Calculated properties

Formula, Space group, System, Theory, "MLIP adsorption energy of CO at the MLIP-relaxed geometry, without DFT relaxation [eV]"
MnSn2I6, P-31m, "(0001) surface, slab: large", "learned potential, on a structure that it relaxed and DFT didn't", -0.09
Cs3MnCl5, I4/mcm, "(100) surface, slab: large", "learned potential, on a structure that it relaxed and DFT didn't", -0.18